With HSE06, we obtain for wurtzite Al₀.₇₅Sc₀.₂₅N in which Be replaces 2.08% of the cations and O replaces 2.08% of the anions (stress-free, one quasi-random Al35Sc12BeN47O cell, single domain) (remark: not checked against measurements) an elastic stiffness coefficient c11 (Voigt notation) of 327 GPa, an elastic stiffness coefficient c12 (Voigt notation) of 145 GPa, an elastic stiffness coefficient c13 (Voigt notation) of 128 GPa, an elastic stiffness coefficient c33 (Voigt notation) of 241 GPa and an elastic stiffness coefficient c44 (Voigt notation) of 107 GPa.
With rev-vdW-DF2//r2SCAN+rVV10, we obtain for the reaction O-H* + Ru(tmm)(CO)3 → O-Ru(CO)3(tmm·H)* (Ru(tmm)(CO)3 = tricarbonyl(trimethylenemethane)ruthenium) at a full inhibitor layer of butanethiol (bound by BuSH + OH* → C4H9S* + H2O; 5.2 per nm²) on a-InGaZnO₄ with an OH site density of 6.9 sites/nm² (1.16 nm² cell) (remark: not checked against measurements; from a constrained structure, not a true saddle; one patch of a glass that a learned potential made; the slab has a lower form) a TS energy relative to separated reactants of 4.64 eV, an Ea from the adsorbed state of 5.12 eV and a ΔETS = ETS(with inhibitor) − ETS(without inhibitor), best site on each surface of 4.25 eV.
Calculations on the Σ51 (117)[1-10] symmetric tilt grain boundary in rock-salt HfN with LAK + Landauer transport (remark: the same calculation in r2SCAN missed its lab check on pure metals' clean boundaries) yield a resistance-area product of 3.00 fΩ m², a ⟨R⟩, average electron reflection probability of 76.4 % and a Landauer conductance per unit area of 0.2550 ×10¹⁵ S/m².
With HSE06-D3(BJ)//r2SCAN+rVV10, we obtain for the etch step (*Si)SiF3 + F(g) → *Si• + SiF4(g) (F• breaking the last Si-Si back bond; once the site has reacted with 2 F2) on mono-F-terminated Si(111), one F per top-layer Si (1.15 nm² cell) (remark: not checked against measurements; an adsorbed atom starts beneath the surface; its electronic state is in doubt) a ΔE from separated reactants to adsorbed products, prior to desorption of -5.04 eV and a desorption energy of the volatile product of 0.34 eV.
With PBEsol on HSE06 geometries, we obtain for a nitrogen monovacancy neighboring a hydrogen interstitial defect in beta-silicon nitride [P6₃/m] (charge +1, spin 1/2, on the N site with 3 Si at a mean 1.73 Å, about Cs symmetry, nucleus: Si with 1 H at 1.54 Å and 3 N at 1.70 to 1.71 Å, 3.38 Å from the atom with the most spin) (remark: this charge is never the stable one; the isotropic part lacks core polarization) a Si-29 contact hyperfine constant of -247 MHz and an axial spin-dipolar term b of the ²⁹Si A-tensor (A∥ = a_iso + 2b) of -21.8 MHz.
Calculations on the fourth transition state in the aqueous cleavage of the Ge-O bond of Ge(OH)2F-OGe(OH)3 (a cluster model of GeO2) by water (3 further explicit waters, in pure water, associative path; at this point: Ge-O breaks) with B3LYP-D4/C-PCM yield a Ge–O distance to the leaving group of 2.756 Å and an imaginary frequency magnitude of 49 cm⁻¹.
With ωB97M-V//r2SCAN+rVV10, we obtain for the reaction O-H* + Ru(dmpd)2 → O-Ru(dmpd)* + Hdmpd (Ru(dmpd)2 = bis(2,4-dimethylpentadienyl)ruthenium) at a full inhibitor layer of acetic acid (bound by AcOH + OH* → C2H3O2* + H2O; 0.7 per nm²) on amorphous SiO₂ with a methylated surface, used as a model of SiOCH, having 2.8 Si-CH₃ and 1.4 OH per square nanometer (1.45 nm² cell) (remark: not checked against measurements; one patch of a glass that a learned potential made; the slab may have a lower form) an energy change of reaction from isolated reactants to adsorbed products of 1.66 eV and a reaction energy from the separated reactants to the separated products of 1.55 eV.
With r2SCAN, we obtain for a Si dangling bond (backed by two Si and one O) with added H near the interface of HfO2/SiO2 on Si(001) (0.6 Å into the Si from interface 1, the upper (001) face of Si against SiO2) (remark: one site in one model; a lower structure may be missing; the same calculation in HSE06 missed its lab check) a binding energy referenced to interstitial hydrogen 6.5 Å inside the silicon (positive when bound, Fermi level at the silicon valence band edge) of 2.12 eV, an E_bind w.r.t. interstitial H lying 6.5 Å into the Si (mid-gap Fermi energy in Si, positive for exothermic binding) of 2.62 eV and a hydrogen binding energy relative to its interstitial position 6.5 Å into the silicon (Fermi energy at the conduction-band minimum of Si, positive if favourable) of 2.61 eV.
Calculations on polar orthorhombic (Pca21) ZrO2 with Ca on 3.12% of the cation sites and compensating vacancies on 1.56% of the O sites ((111) film at +2% biaxial strain, one quasi-random Zr31CaO63 cell, single domain, axis 1 the long one and 3 along the polarization as counted from fluorite) with PBEsol (remark: not checked against measurements) yield an elastic stiffness coefficient c11 (Voigt notation) of 280 GPa, an elastic stiffness coefficient c22 (Voigt notation) of 349 GPa, an elastic stiffness coefficient c33 (Voigt notation) of 352 GPa, an elastic stiffness coefficient c23 (Voigt notation) of 114 GPa, an elastic stiffness coefficient c13 (Voigt notation) of 85 GPa and an elastic stiffness coefficient c12 (Voigt notation) of 109 GPa.
Calculations on SrTiO₃ crystallized in a perovskite lattice ((110) film at +3% biaxial strain, space group Cc, pseudocubic axes a ≤ b) with LDA (remark: the same calculation in r2SCAN+rVV10 missed its lab check; the cell is polar, so this may be a frozen ferroelectric's response; r2SCAN+rVV10 missed a lab check of how strain shifts anatase's soft mode; omits the quantum motion that keeps real SrTiO3 non-polar) yield an a-axis soft-mode frequency of 95 cm⁻¹, a soft TO mode frequency for E ∥ b of 95 cm⁻¹, a soft TO mode frequency for E ∥ c of 61 cm⁻¹, a relative weight of the soft mode in the phonon part of the permittivity (E ∥ a) of 0.36, a soft-mode fraction of the ionic dielectric tensor component ε_ion,bb of 0.36 and a relative contribution of the soft mode to the lattice dielectric constant along c of 0.23.
Calculations on gaseous RhCp(CO)(py) (name: carbonyl(cyclopentadienyl)(pyridine)rhodium) with ωB97M-V//ωB97X-D3(BJ) (remark: not checked against measurements) yield a vertical ionization potential of 6.19 eV, an adiabatic IE of 5.93 eV, an E(neutral) − E(anion) with both at the neutral equilibrium geometry of 0.06 eV, an adiabatic electron affinity EA_ad of 0.39 eV and a vertical photodetachment energy of the anion of 0.50 eV.
With HSE06-D3(BJ)//r2SCAN+rVV10, we obtain for the reaction MgCl2(PMe3)2* + 2 H* (on O) → Mg vacancy holding 2 H + MgCl2(PMe3)2(g) at a top Mg atom (originally bonded to 5 O) on bare (100) facet of MgO (1.41 nm² cell) (remark: not checked against measurements; a state may be metastable) a desorption energy of the volatile etch product of 3.36 eV.